Simulation summary

Q: What does transition-state theory on optB88-vdW//r²SCAN+rVV10 give for the reaction O-[C3H9Si]* + GaMe3 → O-GaMe2* + [C3H9Si]Me (GaMe3 = trimethylgallium) at a full inhibitor layer of (dimethylamino)trimethylsilane (bound by SiMe3(NMe2) + H* → SiC3H9* + C2H7N; 2.5 per nm²) on amorphous HfO2 with 6.7 OH/nm² (1.19 nm² cell, gas at 10 Pa) (remark: not checked against measurements; one patch of a glass that a learned potential made; with estimated vibrations)?
A: The common logarithm of the forward reaction rate coefficient (per second, from the adsorbed state) at 250 °C is -10.4.